crystal  space group  case  functional  remark  result
BeMgSe3Zn  No. 156  shear strain of +1.2% between the [1-100] and [0001] directions  LDA+U  -  theoretical band gap 2.0 eV
Al3RhS6  No. 148  -  hybrid DFT (HSE06)  -  theoretical band gap 1.9 eV
Br2CaH4S2  No. 12  -  MACE-MPA-0+D3(BJ) (machine-learned potential)  -  min. optical phonon freq. at Γ (imag. as negative) -133.3 cm^-1
Ga5NP4  No. 44  -  PET-MAD-S 1.6 (machine-learned potential)  -  shear modulus (VRH average) 58.30 GPa; Young's modulus E in the Hill approximation 144.3 GPa; ν_H 0.238; estimated Vickers hardness (empirical correlation) 8.803 GPa; longitudinal wave velocity of the polycrystalline aggregate 6.172 km/s; transverse elastic wave velocity in the polycrystal 3.621 km/s
AlCu2Mg8Zn  No. 89  [001] axis strained uniaxially by +1%  DFT (r2SCAN)  without LO-TO splitting  highest optical phonon frequency at Γ 310 cm^-1
chalcopyrite CdGeP2  No. 122  [001] axis strained uniaxially by -1.5%  hybrid DFT (HSE06)  -  min. optical phonon freq. at Γ (imag. as negative) 66.34 cm^-1
AlNTi2  No. 160  -  DFT-PBEsol  -  DOS near E_F (about ±0.2 eV) 0.464 states/eV per atom; ⟨v_F⟩ 3.513 10⁵ m/s; intraband plasma frequency ω_p (isotropic average) 3.719 eV; bare in-plane plasma frequency ω_p,ab 4.095 eV; free-carrier plasma energy in the c direction 2.823 eV; product of resistivity and electron mean free path, averaged over directions 14.33 10⁻¹⁶ Ω m²
B2TaW  No. 5  -  DFT-PBEsol  -  theoretical band gap 0.0 eV